When lone Cr atom on a substrate-free pristine 1T-HfSe₂ single layer is calculated with HSE06+rVV10 on r2SCAN+rVV10 geometries (remark: the same calculation in r2SCAN+rVV10 missed its lab check; may not be converged), the energy relative to the free atom (at the transition state for passing through) is 0.79 eV.

When the etch reaction Co(s) + 2 HCl(g) + PMe3(g) → CoCl2(PMe3)(g) + H2(g) of solid Co [P63/mmc] is calculated with RPBE//r2SCAN+rVV10 (remark: only r2SCAN+rVV10 has a lab check's verdict; another spin state is close in energy), the overall reaction energy per atom removed is -0.23 eV.

When the jump of one solute Ge atom into a neighboring Ta vacancy in Ta [Im-3m] (2.86 Å jump with fractional vector 0.5, 0.5, 0.5) is calculated with PBEsol + a wind-force scattering model (remark: the same calculation in r2SCAN missed its lab check; its sign is often wrong in transition metals), the electron-wind coefficient K, the wind's effective charge times the resistivity (negative if pushed along the electron flow) (current along the jump) is 100 μΩ cm.

When the gas-phase ligand exchange Cu(acac)2 + AlH3 → CuH(acac) + AlH2(acac) (acac: acetylacetonate) is calculated with ωB97X-D3(BJ), the transition-state entropy at 298 K and 1 bar (relative to the separated reactants, doublet path, step 2 of 2) is -152.9 J/(mol K) and the zero-point contribution to the transition-state enthalpy (relative to the separated reactants, doublet path, step 2 of 2) is 11.8 kJ/mol.

When HfCl₄ adsorbed on the clean, buckled-dimer Ge(100)-p(2×2) surface (molecularly adsorbed at 0.78 per nm²) is calculated with RPA@PBEsol//r2SCAN+rVV10 (remark: not checked against measurements), the adsorption energy (negative if bound) is -1.05 eV.

We ran rev-vdW-DF2//r2SCAN+rVV10 on the reaction Ru(chd)(CO)3 → Ru(chd)(CO)2* + CO* (Ru(chd)(CO)3 = tricarbonyl(1,3-cyclohexadiene)ruthenium) at a full inhibitor layer of 3-hexyne (bound by hexyne → C6H9* + ½ H2; 3.2 per nm²), less one molecule per cell, on bare Ru(0001) (1.57 nm² cell) (remark: not checked against measurements; other bonds change too; the inhibitors move aside, over an unknown barrier) and found that its reaction energy (from the separated reactants to the adsorbed products) is -2.01 eV.

When the nearest metal to an H on metal at interstitial H (charge -1) in amorphous oxide with a metal composition of In:Ga:Zn = 5:1:3 is calculated with HSE06 ΔSCF on r2SCAN geometries (remark: not checked against measurements; a learned potential made the glass; without the cell's charged background, about 0.2 eV higher per unit of positive charge; some sites include a lasting rearrangement of the glass; most sites probably have a lower form), the core-level In 3d binding-energy shift (relative to its element's mean in the defect-free film, mean over 9 sites where that is In) is -0.25 eV, the core-level In 3d binding-energy shift (relative to its element's mean in the defect-free film, lowest of 9 sites where that is In) is -0.53 eV, the core-level In 3d binding-energy shift (relative to its element's mean in the defect-free film, highest of 9 sites where that is In) is 0.00 eV, the core-level Zn 2p binding-energy shift (relative to its element's mean in the defect-free film, mean over 7 sites where that is Zn) is -0.16 eV, the core-level Zn 2p binding-energy shift (relative to its element's mean in the defect-free film, lowest of 7 sites where that is Zn) is -0.34 eV and the core-level Zn 2p binding-energy shift (relative to its element's mean in the defect-free film, highest of 7 sites where that is Zn) is 0.11 eV.

We ran HSE06 on an Al dopant on a Ti site (AlTi) in antiferrodistortive STO (charge 0, spin 1/2, about C1 symmetry, nucleus: O with 1 Al at 1.92 Å, 1 Ti at 2.16 Å and 3 Sr at 2.75 to 2.81 Å, with the most spin) (remark: this charge is never the stable one; some of the distortion may be the host's own) and found that its principal ¹⁷O hyperfine value (smallest in size) is 67.8 MHz, its principal ¹⁷O hyperfine value (middle in size) is 68.0 MHz, its principal ¹⁷O hyperfine value (largest in size) is -257 MHz and its core-polarization part of the isotropic ¹⁷O hyperfine coupling is 92.5 MHz.